Calculated properties

Task: estimate the HISS result for Al₄NiCo₂Ir (R3̄m).
Answer: density of states within about 0.2 eV of the Fermi energy 0.185 states/eV per atom, spin polarisation in the vicinity of the Fermi level -3.28 % and maximum local spin moment 1.539 μB

Task: estimate the HSE06 result for Ni5Ag3 (Cmmm) (remark: doubtful).
Answer: volume per atom 14.3 Å³/atom

Q: What does HSE06 give for Nb₄Ta₅ (Fmmm) (uniaxially strained by -2.25% along [010])?
A: The volume per atom is 17.9 Å³/atom.

Q: What does rMS-RPBEl give for Al₂Co₅Ti₃ (P4/mmm)?
A: The total magnetic moment per atom is 0.32 μB per atom.

Q: What does PBEsol give for PtY₃ (Cmcm) (under 6 GPa)?
A: The volume per atom is 24.0 Å³/atom.

Q: What does PBEsol give for SiO2 (P21/c) (-2.25% biaxial strain in the (100) plane, other dimensions held)?
A: The frequency of the lowest Γ-point optical mode (negative values denote imaginary frequencies) is 20.35 cm-1, the relative permittivity ε_r (electronic contribution, averaged over directions) is 2.178 and the static refractive index n(0) averaged over directions is 1.476.
As measured, unstrained SiO2 (amorphous) has an electronic permittivity of 2.13. As measured, unstrained SiO2 (quartz, P3121) has a refractive index of 1.544 (optical frequencies).

Q: What does r2SCAN give for NiVNb₂ (Ama2)?
A: The longest center-to-vertex distance in the V coordination polyhedron is 3.045 angstrom.

Task: estimate the PET-OMat-S (machine-learned potential) result for La2Zn5Al3 (P-4m2).
Answer: bulk elastic modulus 69 GPa

Q: What does r2SCAN give for Ag₂SiO₃ (P2₁2₁2₁) (uniaxially strained by +0.8% along [010])?
A: The conduction-band effective mass is 0.50 m0.

Task: estimate the PBEsol result for YNiAl4Sn2 (R-3m) (remark: without LO-TO splitting).
Answer: maximum zone-center phonon frequency (no LO-TO splitting) 348 cm-1

Task: estimate the r2SCAN result for NiY₆Ge₂ (P6̄2m) (biaxial ε_∥ = +1%, (101̄0) plane).
Answer: density of states within about 0.2 eV of the Fermi energy 1.305 states/eV per atom, strain energy E_s 0.908 meV/atom and average in-plane stress (σ_xx + σ_yy)/2 (tensile > 0) 0.685 GPa

Task: estimate the optPBE-vdW result for TiVHf₂O₈ (C222).
Answer: heat of formation -3.30 eV atom⁻¹